We ran HSE06-D3(BJ)//r²SCAN+rVV10 on the reaction C2H5* → H* + C2H4(g) (β-hydride elimination; the group's β H atom goes to a surface Si atom that is two bonds from its site) at the two atoms of one dimer (Si-C2H5 and Si-H) on Si(001)-(2×1) with no spectator adsorbates around the reaction site (in-plane supercell area 2.36 nm²) (remark: not checked against measurements; a state with two lone dangling bonds may have a lower, spin-polarized form) and found that its barrier height is 2.06 eV, its reverse activation energy from the adsorbed products is 0.60 eV and its overall kinetic barrier for reaction and desorption (largest cumulative climb between any state and a later one) is 2.06 eV.
When the etch step (*NH)2(*O)SiF + HF(g) → (*NH)2SiF2 + *OH (HF breaking the Si-O back bond; NH in place of two of the site's O neighbours) on α-cristobalite SiO2(101) at a single-silanol coverage of 4.9 groups/nm² (A_cell = 1.63 nm²) is calculated with HSE06-D3(BJ)//r²SCAN+rVV10 (remark: r2SCAN+rVV10 missed its lab check on barriers), the E(TS) − E(adsorbed reactants) is 1.82 eV, the ETS (relative to separated reactants) is 1.19 eV and the backward barrier is 1.23 eV.
We ran r²SCAN+rVV10 on the reaction Si2H6(g) + Cl* → SiH3* + SiH3Cl(g) (exchange with a surface group; the two bonds swap partners) at a surface Ge atom next to Si on chlorine-passivated silicon (001) surface with 2×1 periodicity (in-plane supercell area 2.36 nm²) (remark: not checked against measurements) and found that its surface reaction barrier from the adsorbed reactant, E_act is 2.12 eV, its TS energy vs. separated reactants is 1.89 eV and its reverse activation energy from the adsorbed products is 2.45 eV.
We ran HSE06-D3(BJ)//r²SCAN+rVV10 on the reaction N-H* + Ru(EtCp)(dmpd) → N-Ru(EtCp)* + Hdmpd (Ru(EtCp)(dmpd) = (2,4-dimethylpentadienyl)(ethylcyclopentadienyl)ruthenium) at a full inhibitor layer of acetylacetone (enol) (bound by Hacac + NH2* → C5H7O2* + NH3; 3.4 per nm²), less one molecule per cell, on a-Si3N4 with 4.3 NH2/nm² and 4.3 NH/nm² (in-plane cell area 1.16 nm²) (remark: not checked against measurements; a higher saddle may lie on the way; crowded by its periodic images; from a constrained structure, not a true saddle; its edge-sharing tetrahedra may be unusually reactive; one patch of a glass that a learned potential made; the constraint may raise the top; the slab has a lower form) and found that its ETS − EIS, with the adsorbed state as initial state (IS) is 3.22 eV.